bare buckled-dimer Si(100)-p(2×2) surface, gain peak (mostly the rock of CH3 bonded to N; the higher in wavenumber of 2 such) in the infrared difference spectrum (after less before, reacting groups only, field normal to the surface, 20 cm-1 line width) of the step SiMe3(NMe2) → SiMe3* + NMe2*, simulation cell of 1.2 nm² by r2SCAN+rVV10 (remark: not checked against measurements; this method's intensities are noisy on Si and Ge, and weak ones by twofold or more; the product may have lower forms) -> per-cell gain in infrared absorption intensity, given as that of one equally tall line 9.2 km/mol
a-SiO2 terminated by OH at an areal density of 4.1 nm⁻², gain peak (mostly the Si-H stretch of SiH bonded to two Cl and O) in the infrared difference spectrum (after less before, reacting groups only, field normal to the surface, 20 cm-1 line width) of the step O-H* + SiHCl3 → O-SiHCl2* + HCl, simulation cell of 1.5 nm² by r2SCAN+rVV10 (remark: not checked against measurements; one small patch, and a learned potential made the glass; the product may have lower forms) -> per-cell gain in infrared absorption intensity, given as that of one equally tall line 12 km/mol
2×1-reconstructed (100) face of germanium with one hydrogen atom chemisorbed on every dimer atom, gain peak (mostly the antisymmetric C-H stretch of CH3 bonded to C) in the infrared difference spectrum (after less before, reacting groups only, field normal to the surface, 20 cm-1 line width) of the step Ge-H* + Hf(NEtMe)4 → Ge-Hf(NEtMe)3* + HNEtMe, simulation cell of 1.3 nm² by r2SCAN+rVV10 (remark: not checked against measurements; this method's intensities are noisy on Si and Ge, and weak ones by twofold or more; the product may have lower forms) -> per-cell gain in infrared absorption intensity, given as that of one equally tall line 34 km/mol
OH-covered monoclinic HfO2(-111) (2.3 terminal OH nm⁻², 2.3 bridging OH nm⁻²), gain peak (mostly the O-H stretch of hydrogen-bonded OH bonded to two Hf) in the infrared difference spectrum (after less before, reacting groups only, field normal to the surface, 20 cm-1 line width) of the step O-H* + HfCl4 → O-HfCl3* + HCl, simulation cell of 1.3 nm² by r2SCAN+rVV10 (remark: not checked against measurements; the product may have lower forms) -> per-cell gain in infrared absorption intensity, given as that of one equally tall line 28 km/mol
β-Si3N4(0001) with 6.0 NH2 and 6.0 NH per nm², gain peak (mostly the scissor of NH2 bonded to two Si) in the infrared difference spectrum (after less before, reacting groups only, field normal to the surface, 20 cm-1 line width) of the step N-MoCl4* + NH3 → N-MoCl3(NH2)* + HCl (earlier: MoCl5 binds at N-H and loses Cl as HCl; one surface proton had also moved), 1.5 nm² cell by r2SCAN+rVV10 (remark: not checked against measurements; the product may have lower forms) -> per-cell gain in infrared absorption intensity, given as that of one equally tall line 6.7 km/mol